Simulation summary

Within TM, a (100) slab of RbO8 (C2/m, No. 12) (10.5-Å-thick slab) (remark: doubtful: it includes the strain energy of another functional's geometry) is found to have a surface energy γ of 0.1 J/m².
A (100) slab of ordered GaP0.2As0.8 (Imm2, No. 44) (7.9-Å-thick slab) was studied in SevenNet-0 (machine-learned potential), where its surface energy γ equals 0.6 J/m².
The (100) surface of Tl2HSBr (P21/m) (18.0 Å film) was studied in N12 (remark: doubtful: it includes the strain energy of another functional's geometry), where its surface energy γ equals 0.0 J/m².
A (11-20) slab of CdK2Cs2P2 (R-3m, No. 166) (8.6-Å-thick slab) was studied in HSE06, where its surface energy γ equals 0.3 J/m².